DFT results

Crystal, Symmetry, System, Theory, Result
cubic CrTl, Fd-3m, -, r2SCAN+SOC, DOS within ~0.2 eV of EF 0.487 states/eV per atom; largest local spin magnetic moment μ_spin 4.126 μ_B; magnitude of the largest atomic orbital magnetic moment 0.020 μ_B
Sc4RuCo, I422, at 2 GPa, r²SCAN, DOS within ~0.2 eV of EF 0.915 states/eV per atom